Formula  Symmetry  System  Functional  Minimum principal value of the onsite force-constant tensor Φii of the cobalt atom [eV/Å²]  Intermediate principal on-site spring constant k_mid of cobalt [eV/Å²]  on-site force constant of Co along the stiffest direction [eV/Å²]
wurtzite AlN  P63mc  interstitial Co, charge +1, 2 unpaired electrons  HSE06 hybrid DFT  9.9  20.3  20.3